Q: What does GGA-PBEsol give for Sn substituting for Ti (site 1 of 3) in Ti3CrCN3 [R3m] (8.33% Sn)?
A: The density of states within about 0.4 eV of the Fermi level is 0.367 states/eV per atom, the spin polarisation near the Fermi level is 1.94 %, the net spin moment of the cell is 8.36 μB and the largest spin moment on one atom is 2.008 μB.

Task: estimate the vdW-DF2 result for ordered Zr₀.₇₅Ti₀.₂₅AuIn₂ [I4/mmm].
Answer: density of states within about 0.4 eV of the Fermi level 0.476 states/eV per atom